Within r²SCAN, an O atom (bonded to 2 In and 1 Zn; 3.18 Å from the defect) at interstitial H (charge -1; as a hydroxyl; nearest metals Zn at 2.4 Å, Ga at 2.7 Å, In at 2.8 Å, In at 2.9 Å and Zn at 3.3 Å) in amorphous InGaZnO4 (a-InGaZnO4) (remark: such values missed their lab check; a learned potential made the glass; metals trap two of the electrons, and in HSE06 such forms are almost never as stable as charge +1; includes a lasting rearrangement of the glass) is found to have a ¹⁷O NMR quadrupolar coupling parameter C_Q of 4.75 MHz and a quadrupolar asymmetry parameter ηQ of 0.53.